First-principles data

compound; space group; case; theory; result
TaTiC2; Pmmn; -; HSE06; density of states within about 0.2 eV of the Fermi level 0.235 states/eV per atom
TiRuAu2; P4/mmm; -; r²SCAN; "density of states within about 0.2 eV of the Fermi level 0.371 states/eV per atom; mean Fermi velocity 2.513 10⁵ m/s; Drude plasma energy (mean over directions) 2.320 eV; Drude plasma energy (in the basal plane) 2.085 eV; Drude plasma energy (along c) 2.730 eV; resistivity times mean free path, ρλ (mean over directions) 43.84 10⁻¹⁶ Ω m²"
ScCuSi; P-62m; -; r²SCAN; density of states within about 0.2 eV of the Fermi level 0.169 states/eV per atom
BaRh2Ga3; P6/mmm; -; optB88-vdW; density of states within about 0.2 eV of the Fermi level 0.715 states/eV per atom
Ti3RhZn2; P4mm; -; WC; density of states within about 0.2 eV of the Fermi level 0.698 states/eV per atom
MgTiCuZn; F-43m; -; PBEsol; "density of states within about 0.2 eV of the Fermi level 0.530 states/eV per atom; mean Fermi velocity 4.137 10⁵ m/s"
ScZrMn4; F-43m; -; AM05; "density of states within about 0.2 eV of the Fermi level 1.263 states/eV per atom; spin polarisation near the Fermi level 40.37 %; largest spin moment on one atom 0.513 μB"
YRuIr; Imma; +1.5% biaxial strain in the (001) plane; r2SCAN+SOC; "density of states within about 0.2 eV of the Fermi level 0.945 states/eV per atom; energy relative to the unstrained cell 5.153 meV/atom; mean in-plane stress, positive in tension 3.087 GPa"
Lu2ZrIn; P4/mmm; fixed Sc2ZrIn cell; HISS; density of states within about 0.2 eV of the Fermi level 0.607 states/eV per atom
LaSr4; R-3m; -; r²SCAN; density of states within about 0.2 eV of the Fermi level 1.225 states/eV per atom
Sr2Al3Zn; R-3m; -; rSCAN; density of states within about 0.2 eV of the Fermi level 0.522 states/eV per atom
Sr4PtAu; P4/mmm; -; r²SCAN; "density of states within about 0.2 eV of the Fermi level 0.598 states/eV per atom; Drude plasma energy (mean over directions) 3.119 eV; Drude plasma energy (in the basal plane) 3.099 eV; Drude plasma energy (along c) 3.159 eV; resistivity times mean free path, ρλ (mean over directions) 24.34 10⁻¹⁶ Ω m²; resistivity times mean free path, ρλ (in the basal plane) 24.23 10⁻¹⁶ Ω m²"
LaNiGa3; I-4m2; -; AM05; density of states within about 0.2 eV of the Fermi level 0.514 states/eV per atom
CaTaGe; P4/nmm; -; MS1; density of states within about 0.2 eV of the Fermi level 0.487 states/eV per atom
YPd5Sb; P4/mmm; -; optB88-vdW; density of states within about 0.2 eV of the Fermi level 0.246 states/eV per atom
Nb2W5; R-3m; biaxially strained by +1% in the (0001) plane; vdW-DF3-opt2; "density of states within about 0.2 eV of the Fermi level 0.398 states/eV per atom; energy relative to the unstrained cell 3.612 meV/atom; mean in-plane stress, positive in tension 4.186 GPa"